First-principles data

Within r2SCAN meta-GGA, ThNTe in P4/nmm, no. 129 is found to have an E_f of -1.5 eV per atom.
Within r2SCAN meta-GGA, magnesium fluoride (MgF2) in P-31m, no. 162 is found to have an E_f of -3.8 eV per atom. Experiment gives MgF2 (P42/mnm) a formation enthalpy of -1123.4 kJ/mol (298 K).
Within r2SCAN+rVV10, Al7BeMgLi3Sb4Te8 in P1, no. 1 is found to have an E_f of -0.6 eV per atom.
Within r2SCAN meta-GGA, CuGe2 in Fm-3m is found to have an E_f of 0.2 eV per atom.
Bi16Cu4Ni14Mg5Li6 in R-3m, no. 166 was studied in r2SCAN+rVV10, where its E_f equals -0.1 eV per atom.
Within HSE06 hybrid DFT, Na2SiP2 in Ibam, no. 72 is found to have an E_f of -0.5 eV per atom.
Within r2SCAN meta-GGA, potassium nickel chromium sulfide (KNiCr4S8) in C2/m, no. 12 is found to have an E_f of -1.0 eV per atom.
Within r2SCAN+rVV10, Sc2Na5Sb3Se10 in R-3m, no. 166 (no spin) is found to have an E_f of -1.2 eV per atom.
tantalum oxide (Ta2O5) in C2/c, no. 15 was studied in r2SCAN meta-GGA, where its E_f equals -3.1 eV per atom. Experiment gives Ta2O5 (phase not stated) a formation enthalpy of -3.0958 eV/atom (298 K).
RbNbSe2 in P63/mmc was studied in r2SCAN+rVV10, where its E_f equals -1.2 eV per atom.
Within r2SCAN meta-GGA, uranium zirconium carbide (UZr3C4) in I4/mmm, no. 139 is found to have an E_f of -0.8 eV per atom.
TiO in P-62m was studied in r2SCAN meta-GGA, where its E_f equals -2.8 eV per atom. Measurements on TiO (phase not stated) find a formation enthalpy of -124.15 kcal/mol (298 K).
Within HSEsol, In24Ag7GeBAs16Se15 in Cm, no. 8 is found to have an E_f of -0.4 eV per atom.
Within r2SCAN+U, Ba4HgFe3(SO4)8 in P-3 is found to have an E_f of -2.0 eV per atom.
BiSr5P2F in I4/mcm, no. 140 was studied in r2SCAN meta-GGA, where its E_f equals -1.8 eV per atom.
Within HSE06 hybrid DFT, Ga4Sb2O9 in Pbam, no. 55 is found to have an E_f of -1.7 eV per atom.
Within r2SCAN+rVV10, In31MoSe40S8 in P1 is found to have an E_f of -0.6 eV per atom.
yttrium tin telluride (Y2Sn3Te6) in C2/m, no. 12 was studied in r2SCAN+rVV10, where its E_f equals -0.9 eV per atom.
Ba4Nb12O19 in I4/mmm was studied in r2SCAN meta-GGA, where its E_f equals -2.7 eV per atom.
Within r2SCAN meta-GGA, CaY4AgAlBi in P21/m is found to have an E_f of -0.5 eV per atom.
manganese titanium nitride (Mn4TiN5) in I4/m, no. 87 was studied in r2SCAN meta-GGA, where its E_f equals -0.8 eV per atom.
the K-Sc-Os compound KSc2Os in P4/nmm, no. 129 was studied in r2SCAN meta-GGA, where its E_f equals -0.2 eV per atom.
Within r2SCANh, Ga8In7SbP16 in C2, no. 5 (no spin) is found to have an E_f of -0.4 eV per atom.
Within r2SCAN meta-GGA, platinum gallium germanide (Pt2GaGe) in P2_1, no. 4 is found to have an E_f of -0.4 eV per atom.
the Ta-Pd-Ag compound TaPdAg in P4/nmm, no. 129 was studied in r2SCAN meta-GGA, where its E_f equals -0.2 eV per atom.
Within r2SCAN meta-GGA, hexagonal Pd2Ge in P-62m, no. 189 is found to have an E_f of -0.5 eV per atom.
SnGeSe2 in Pmc21 was studied in r2SCAN+rVV10, where its E_f equals -0.3 eV per atom.
TbNiSiH2 in P63/mmc was studied in r2SCAN meta-GGA, where its E_f equals -0.7 eV per atom.
Al7IrW12O48 in P1 was studied in r2SCAN meta-GGA, where its E_f equals -2.5 eV per atom.
Within r2SCAN+rVV10, In3SeS4 in Cm is found to have an E_f of -0.6 eV per atom.
BSe in C2/m, no. 12 was studied in HSE06+D3, where its E_f equals -0.3 eV per atom.
copper aluminum telluride (CuAlTe2) in Pmc2_1, no. 26 was studied in r2SCAN meta-GGA, where its E_f equals -0.4 eV per atom.